{"compound": "cobalt silicide (CoSi2)", "space_group": "Fm-3m", "system": "C atoms randomly occupying interstitial sites, 12.1 per 100 lattice sites, begun near sites of Co, with those atoms pushed between the sites instead", "method": "DFT-PBEsol", "remark": "the lattice partly rebuilt itself on relaxing; a cell changed shape, which a film might not allow; not fully relaxed; cells with the interstitials begun elsewhere end lower", "crystal density [g/cm³]": 5.01, "volume change relative to the perfect crystal with the same number of lattice sites (uncertainty at least 0.5 percentage points) [%]": 5.4}
{"compound": "solid Fe(C5H7O3)3 (C5H7O3 has SMILES COC(=O)C=C(C)[O-])", "system": "molecular crystal, space group P-1, Z = 2 in the primitive cell, hypothetical structure based on the Al analogue", "method": "rev-vdW-DF2", "calculated density [g/cm³]": 1.453, "lowest optical phonon frequency at Γ [1/cm]": 26}